First-principles data

α-Al2O3 [R-3c], C on Al's site next to interstitial H, charge -1, spin 1/2, about C1 symmetry, nucleus: O with 1 C at 1.40 Å and 3 Al at 1.83 to 2.20 Å, 1.4 Å from the atom with the most spin / DD-PBE0 on HSE06 geometries (remark: this charge is never the stable one) / isotropic hyperfine interaction with the oxygen-17 nucleus -22.9 MHz / ¹⁷O dipolar hyperfine coupling T (A∥ = a_iso + 2T) -15.3 MHz / ¹⁷O nuclear quadrupole coupling e²Qq/h -7.98 MHz / spin-up minus spin-down electron count in the atom's Voronoi cell 0.077 electrons
ordered Hf0.5Zr0.5O2 [No. 7], O-O pair (O_i–O_i), polar orthorhombic phase, Hf and Zr in alternate (001) planes, charge +1, spin 1/2, about C1 symmetry, nucleus: O with 1 O at 1.43 Å, 1 Zr at 2.10 Å and 1 Hf at 2.13 Å, part of the defect, 2.58 Å from the atom with the most spin / DD-PBE0 on HSE06 geometries (remark: this charge is never the stable one) / isotropic hyperfine interaction with the oxygen-17 nucleus -0.15 MHz / ¹⁷O dipolar hyperfine coupling T (A∥ = a_iso + 2T) -3.93 MHz / ¹⁷O nuclear quadrupole coupling e²Qq/h -17.8 MHz / spin-up minus spin-down electron count in the atom's Voronoi cell 0.016 electrons
m-hafnium oxide, Hf-site W (W_Hf), charge 0, spin 1, about C1 symmetry, nucleus: O with 1 W at 2.14 Å and 3 Hf at 2.16 to 2.24 Å, 2.14 Å from the atom with the most spin / DD-PBE0 on HSE06 geometries / isotropic hyperfine interaction with the oxygen-17 nucleus 0.80 MHz / ¹⁷O dipolar hyperfine coupling T (A∥ = a_iso + 2T) 2.14 MHz / ¹⁷O nuclear quadrupole coupling e²Qq/h -1.96 MHz / spin-up minus spin-down electron count in the atom's Voronoi cell 0.063 electrons
wurtzite zinc oxide [No. 186], Zn-site Ag (Ag_Zn), charge 0, spin 1/2, about C3v symmetry, nucleus: O with 3 Zn at 1.93 to 1.95 Å and 1 Ag at 2.21 Å, 2.21 Å from the atom with the most spin, mean of 3 alike / DD-PBE0 on HSE06 geometries / isotropic hyperfine interaction with the oxygen-17 nucleus -8.28 MHz / ¹⁷O dipolar hyperfine coupling T (A∥ = a_iso + 2T) -10.4 MHz / ¹⁷O nuclear quadrupole coupling e²Qq/h 1.06 MHz / spin-up minus spin-down electron count in the atom's Voronoi cell 0.060 electrons
alpha-quartz silica, Si-site C (C_Si), charge -1, spin 1/2, about C1 symmetry, nucleus: O with 1 C at 1.33 Å and 1 Si at 1.60 Å, 1.33 Å from the atom with the most spin / DFT-HSE06 (remark: this charge is never the stable one) / isotropic hyperfine interaction with the oxygen-17 nucleus -86.7 MHz / ¹⁷O dipolar hyperfine coupling T (A∥ = a_iso + 2T) -12.6 MHz / ¹⁷O nuclear quadrupole coupling e²Qq/h -10.2 MHz / quadrupole asymmetry parameter 0.16 / spin-up minus spin-down electron count in the atom's Voronoi cell 0.080 electrons / local s-channel spin population (PAW-sphere projection) 0.009 electrons
sinoite (disilicon dinitride oxide), O-on-N antisite defect (O_N), charge 0, spin 1/2, about C1 symmetry, nucleus: O with 2 Si at 1.63 Å, part of the defect, 2.9 Å from the atom with the most spin / r²SCAN on HSE06 geometries (remark: this charge is never the stable one; in a test radical the isotropic part was over 25% off the all-electron value) / isotropic hyperfine interaction with the oxygen-17 nucleus -0.09 MHz / ¹⁷O dipolar hyperfine coupling T (A∥ = a_iso + 2T) -0.16 MHz
monoclinic gallium oxide, vacancy-F pair (V_Ga–F_O), charge +1, spin 3/2, on the Ga site with 4 O at a mean 1.84 Å and the O site with 3 Ga at a mean 1.91 Å, about Cs symmetry, nucleus: O with 3 Ga at 2.01 to 2.06 Å, 3.03 Å from the atom with the most spin / r²SCAN on HSE06 geometries (remark: the ground state is unsure; in a test radical the isotropic part was over 25% off the all-electron value) / isotropic hyperfine interaction with the oxygen-17 nucleus -33.0 MHz / ¹⁷O dipolar hyperfine coupling T (A∥ = a_iso + 2T) -41.0 MHz
IGZO (InGaZnO4) [No. 10], vacancy-Sn pair (V_Zn–Sn_In), Ga and Zn ordered in rows, charge 0, spin 1/2, on the In site with 6 O at a mean 2.19 Å, about C1 symmetry, nucleus: O with 1 Ga at 1.89 Å and 1 Zn at 1.99 Å, with the most spin / DFT-HSE06 (remark: this charge is never the stable one) / isotropic hyperfine interaction with the oxygen-17 nucleus -46.5 MHz / ¹⁷O dipolar hyperfine coupling T (A∥ = a_iso + 2T) -128 MHz / ¹⁷O nuclear quadrupole coupling e²Qq/h -14.0 MHz / quadrupole asymmetry parameter 0.40 / spin-up minus spin-down electron count in the atom's Voronoi cell 0.862 electrons / local s-channel spin population (PAW-sphere projection) 0.012 electrons
hafnon (hafnium silicate), oxygen divacancy (V_O–V_O), charge -3, spin 1/2, about C1 symmetry, nucleus: O with 1 Si at 1.62 Å and 2 Hf at 2.17 to 2.36 Å, 3.7 Å from the atom with the most spin / DD-PBE0 on HSE06 geometries / isotropic hyperfine interaction with the oxygen-17 nucleus -13.5 MHz / ¹⁷O dipolar hyperfine coupling T (A∥ = a_iso + 2T) -1.68 MHz / spin-up minus spin-down electron count in the atom's Voronoi cell 0.030 electrons
MgO [Fm-3m], P on O's site, charge +1, spin 1, about D3d symmetry, nucleus: O with 6 Mg at 2.08 to 2.10 Å, 5.95 Å from the atom with the most spin, mean of 6 alike / r²SCAN on HSE06 geometries (remark: in a test radical the isotropic part was over 25% off the all-electron value) / isotropic hyperfine interaction with the oxygen-17 nucleus -0.59 MHz / ¹⁷O dipolar hyperfine coupling T (A∥ = a_iso + 2T) -0.38 MHz
bixbyite In2O3 [Ia-3], vacancy of In next to a vacancy of O, charge 0, spin 1/2, on the In site with 6 O at a mean 2.19 Å, about C1 symmetry, nucleus: O with 3 In at 2.17 to 2.28 Å, with the most spin / PBEsol on HSE06 geometries (remark: this charge is never the stable one) / isotropic hyperfine interaction with the oxygen-17 nucleus -25.0 MHz / ¹⁷O dipolar hyperfine coupling T (A∥ = a_iso + 2T) -91.4 MHz / ¹⁷O nuclear quadrupole coupling e²Qq/h -7.22 MHz / spin-up minus spin-down electron count in the atom's Voronoi cell 0.634 electrons
rutile titanium dioxide, H-H pair (H_i–H_i), charge +1, spin 1/2, about C1 symmetry, nucleus: O with 3 Ti at 1.85 to 2.04 Å, 2.04 Å from the atom with the most spin / PBEsol on HSE06 geometries (remark: this charge is never the stable one) / isotropic hyperfine interaction with the oxygen-17 nucleus 3.82 MHz / ¹⁷O dipolar hyperfine coupling T (A∥ = a_iso + 2T) -1.92 MHz / spin-up minus spin-down electron count in the atom's Voronoi cell 0.011 electrons